Computed values

## Co(0001) (clean surface), ordered monolayer of the sulfonic acid C4H10O3S (R-SO3H → RSO3* + ½ H2, R = butyl), Γ = 4.76 molecules nm⁻², 1/cell
rev-vdW-DF2 results
remark: this kind of calculation missed its lab check
adlayer thickness from the outermost atom of the uncoated surface to that of the adsorbates, disregarding hydrogen: 7.3 Å

## transition state of the gas-phase reaction Si(CH3)3(N(CH3)2) + cyclo[NHSiH2NHSiH2] → Si(CH3)3(cyclo[NSiH2NHSiH2]) + HN(CH3)2, singlet path; second reactant: a molecular model of a silazane ring of two Si; surface modeled: silicon nitride
ωB97X-D3(BJ) results
unsigned imaginary frequency νi: 172 cm^-1
Hirshfeld fragment charge (first reactant): 0.36 e

## O at an interstitial site in amorphous InGaZnO4 formed by cooling at 3 K/ps, site whose relaxed q = 0 state is a peroxy group, bonds in Å: first O to Zn 2.05, In 2.24 and In 2.26, second O to In 2.13 and 2.17
HISS results
remark: a learned potential made the glass; not checked against measurements, and a related check on crystals missed; a single hole may be bound too weakly; one site in one model; includes a lasting rearrangement of the glass
U_eff: -1.25 eV

## pristine (-111) facet of m-HfO2, C atom (in C2H3O2; bonded to 2 O and C) of reacted acetic acid (split into C2H3O2 (on Hf) and H (on O)), adsorbate coverage of 0.76 per nm²
r2SCAN ΔSCF on r2SCAN+rVV10 geometries results
remark: its lab check passed, but had no case like this; other products may be lower; less sure, as electrons probably drifted into a level that the hole pulls down
C 1s BE (vs. E_vac of the adsorbate-free surface, one-point calibration to experiment): 293.99 eV

## 2×1-reconstructed Si(001), otherwise H-terminated, reaction SiH2Cl2(g) → SiH2Cl* + Cl* (dissociative adsorption; SiH2Cl goes to the As atom and Cl to the Si atom) at the two atoms of one dimer (bare Si and bare As), slab model with a 2.36 nm² lateral cell
HSE06-D3(BJ)//r2SCAN+rVV10 results
remark: not checked against measurements; its electronic state is in doubt
reaction energy ΔE, separated reactants → product: -0.59 eV

## short-circuited ZrN(111)/Pca2_1-HfO2(001)/ZrN(111) heterostructure with each electrode terminated by its Zr plane, thickness: 8 cation planes, electrodes: ZrN (B1) strained to the film, model: abrupt single-domain, P reference: cubic fluorite
r2SCAN+rVV10 results
remark: not checked against measurements; the electrode is strained by up to 6.9%
zero-field surface-normal polarization of the local structure at mid-thickness (cubic fluorite taken as P = 0): 50.4 μC cm⁻²
electric displacement field (D) at the film midplane: 49.0 μC cm⁻²
strain normal to the interface at the film's mid-thickness, taking bulk with the same in-plane lattice as zero: 0.1 %

## bare (110) face of tungsten, reaction [C2H5O]* + HfCl4 → Cl* + [C2H5O]HfCl3 at a full inhibitor layer of ethanol (bound by EtOH → C2H5O* + ½ H2; 6.7 per nm²), less one molecule per cell,, 1.48 nm² of surface per supercell
r2SCAN+rVV10 results
remark: not checked against measurements; the reference layer relaxed to a lower form
E(adsorbed products) − E(separated reactants): -1.13 eV

## zinc-blende GaAs in F-43m, B on As's site, with the pure elements as reservoirs
HSE06 results
remark: not checked against measurements
E_form (EF at midgap): 2.49 eV
most stable charge state with the Fermi level at midgap: -2 e
formation energy E_f of the defect with charge -1 for a Fermi level at the top of the valence band: 3.43 eV
formation energy E_f of the defect with charge -2 for a Fermi level at the top of the valence band: 3.85 eV

## SiCl4 adsorbed on the bare (111) facet of Au, non-dissociative adsorption, θ = 0.86 nm⁻²
r2SCAN+rVV10 results
remark: the real surface's reconstruction is left out
E_def(surface): 0.00 eV
molecular deformation energy on adsorption: 0.00 eV
adsorbate-surface interaction energy E_int at the adsorbed geometry: -0.56 eV
non-local dispersion part of the adsorption energy: -0.41 eV
adsorption ΔZPE: 0.01 eV
harmonic wavenumber of the highest-frequency adsorbate mode: 615 cm^-1

## β-Si3N4, Ca(Si) center
DD-RSH-CAM results
remark: this charge state isn't settled
r_min(Ca–N), charge state q = +4: 2.30 Å
Ca displacement from the ideal lattice site, charge state +4: 1.97 Å
r_min(Ca–N), charge state q = +1: 2.24 Å
Ca displacement from the ideal lattice site, charge state +1: 2.22 Å
r_min(Ca–N), charge state q = 0: 2.22 Å
Ca displacement from the ideal lattice site, charge state 0: 2.22 Å

## amorphous SiO2 slab with an areal density of 4.1 OH per nm², etch step (*O)2SiF2 + HCl(g) + H2O(g) → (*O)SiClF2 + *OH + H2O(g) (HCl breaking the Si-O back bond, with H2O as the proton's relay; once the site has reacted with 1 HF), site with one Si atom initially bonded to two F (1.57, 1.58 Å) and two O (1.59, 1.61 Å), 1.45 nm² surface cell
transition-state theory on RPBE//r2SCAN+rVV10 results
remark: r2SCAN+rVV10 missed its lab check on barriers; one patch of a glass that a learned potential made; one site of one small amorphous model; the products lie above the transition state; the surface is metastable, as it has a lower form
log10 k_ads→TS (s⁻¹) at 25 °C, adsorbed state as reactant: -8.4
log10 k_ads→TS (s⁻¹) at 250 °C, adsorbed state as reactant: 0.1
log10 k_ads→TS (s⁻¹) at 600 °C, adsorbed state as reactant: 4.5

## gas-phase reaction Ga(NHtBu)3 → Ga(NH2)(NHtBu)2 + Me2C=CH2
ωB97M-V//PBE0-D3(BJ) results
remark: not checked against measurements
one-step enthalpy of the transition state relative to the reactants at 298 K: 270.7 kJ/mol
GTS − G_reactants at 298 K and 1 bar, single step: 271 kJ/mol
GTS − G_reactants at 500 K and 1 bar, single step: 272 kJ/mol
GTS − G_reactants at 700 K and 1 bar, single step: 273 kJ/mol